DFT results

SiBr2 adsorbed on C54-TiSi2(111) with Si termination
functional: rev-vdW-DF2
remark: this method missed its lab check; some starts fell apart, so it may be short-lived
Ead (negative = bound): -2.04 eV
formation energy (gas-phase references: HBr, SiH4, H2): -2.26 eV

C2H5-precovered Mo(110) (3.6 C2H5 per nm²) with adsorbed MoCl4, 1.12 nm² of surface per periodic cell
functional: RPBE//rev-vdW-DF2
remark: the same calculation in rev-vdW-DF2 missed its lab check on clean surfaces; it may split as it lands
Ead (negative = bound): -2.01 eV

CrCp2 adsorbed on hydroxylated α-Al2O3(0001), with 15.3 bridging OH per nm², coverage 0.73 per nm², intact
functional: HSE06-D3//r2SCAN+rVV10
remark: not checked against measurements
energy of adsorption, negative when adsorption is favorable: -0.87 eV

Zr(NMe2)4 adsorbed on bare Ir(111), molecular adsorption, coverage 0.98 nm⁻²
functional: vdW-DF2
remark: the same calculation in r2SCAN+rVV10 missed its lab check
energy of adsorption, negative when adsorption is favorable: -2.29 eV

iPrOH adsorbed on Ru(0001), with a quarter layer of O in hcp hollows (2×2), molecular adsorption, coverage 0.99 nm⁻²
functional: vdW-DF2
remark: not checked against measurements
energy of adsorption, negative when adsorption is favorable: -0.95 eV

Ti(NMe2)4 adsorbed on Si(100)-(2×1), with one NH2 and one H on each dimer, and every NH2 on the same side of the row, molecular adsorption, coverage 0.85 nm⁻²
functional: rev-vdW-DF2//r2SCAN+rVV10
remark: not checked against measurements
energy of adsorption, negative when adsorption is favorable: -0.61 eV

CF4 on α-cristobalite SiO2(101) with 2.4 trimethylsiloxy and 2.4 OH groups per nm², molecular adsorption, coverage 0.61 nm⁻²
functional: RPBE-D3//r2SCAN+rVV10
remark: not checked against measurements; one of several forms of this termination
energy of adsorption, negative when adsorption is favorable: -0.11 eV

ZnEt2 adsorbed on bare monoclinic HfO2(001), molecular adsorption, coverage 0.95 nm⁻²
functional: ωB97M-V//r2SCAN+rVV10
remark: not checked against measurements; the surface is metastable, as it has a lower form
energy of adsorption, negative when adsorption is favorable: -1.97 eV

Mo(C6H6)2 adsorbed on (112)-oriented, Si-terminated tetragonal MoSi2 after predeposition of 15.7 Si atoms per nm², 1.65 nm² of surface per periodic cell
functional: RPBE//rev-vdW-DF2
remark: the same calculation in rev-vdW-DF2 missed its lab check on clean surfaces; the search may have missed a lower arrangement of the layer; the layer is metastable
Ead (negative = bound): -0.10 eV
change in adsorption energy relative to the clean surface (positive = weaker binding): -0.25 eV

PH3 on OH/H-terminated Ge(100)-(2×1), one of each per dimer, with the OH groups all on one side of the dimer row, molecular adsorption, coverage 0.78 nm⁻²
functional: rev-vdW-DF2//r2SCAN+rVV10
remark: not checked against measurements
energy of adsorption, negative when adsorption is favorable: -0.33 eV

InMe3 adsorbed on β-Si3N4(0001) with 6.0 OH and 6.0 NH per nm², molecular adsorption, coverage 0.67 nm⁻²
functional: rev-vdW-DF2//r2SCAN+rVV10
remark: not checked against measurements; the surface is metastable, as it has a lower form
energy of adsorption, negative when adsorption is favorable: -0.63 eV

adsorbed HfCl4 on β-Ga2O3(010) after fluorination to 2.9 terminal plus 8.7 bridging F per nm², molecular adsorption, coverage 0.73 nm⁻²
functional: RPBE-D3//r2SCAN+rVV10
remark: not checked against measurements; the surface is metastable, as it has a lower form; at best metastable, as a reacted form is lower in r2SCAN+rVV10; a bond of the surface opens
energy of adsorption, negative when adsorption is favorable: -0.78 eV

TiCl4 adsorbed on hydroxylated monoclinic ZrO2(-111), with 4.5 bridging OH per nm², coverage 0.75 per nm², intact
functional: RPA@PBEsol//r2SCAN+rVV10
remark: not checked against measurements; a bond of the surface opens
energy of adsorption, negative when adsorption is favorable: -2.61 eV

pyridine adsorbed on 4H-SiC(0001), with one H on each top Si atom, molecular adsorption, coverage 1.02 nm⁻²
functional: rev-vdW-DF2//r2SCAN+rVV10
remark: not checked against measurements
energy of adsorption, negative when adsorption is favorable: -0.33 eV

HF adsorbed on Ni/Si-terminated NiSi(010) (axes b < a < c)
functional: optB88-vdW//rev-vdW-DF2
remark: the same calculation in rev-vdW-DF2 missed its lab check
Ead (negative = bound): -0.23 eV

acetone adsorbed on bare α-MoO3(010), molecular adsorption, coverage 0.77 nm⁻²
functional: HSE06-D3//r2SCAN+rVV10
energy of adsorption, negative when adsorption is favorable: -0.43 eV

adsorbed HfCl4 on rutile TiO2(110) after fluorination to 5.2 terminal plus 5.2 bridging F per nm², molecular adsorption, coverage 0.87 nm⁻²
functional: RPBE-D3//r2SCAN+rVV10
remark: not checked against measurements; depends on the slab's thickness; the surface is metastable, as it has a lower form
energy of adsorption, negative when adsorption is favorable: -0.17 eV

In(acac)3 adsorbed on bare wurtzite ZnO(10-10), molecular adsorption, coverage 0.54 nm⁻²
functional: RPBE-D3//r2SCAN+rVV10
remark: not checked against measurements; partly dissociated, with a bond stretched by over 18%
energy of adsorption, negative when adsorption is favorable: -3.70 eV

CO adsorbed on bare Al(111), coverage 0.91 per nm², intact
functional: rev-vdW-DF2
remark: the same calculation in r2SCAN+rVV10 missed its lab check
energy of adsorption, negative when adsorption is favorable: -0.50 eV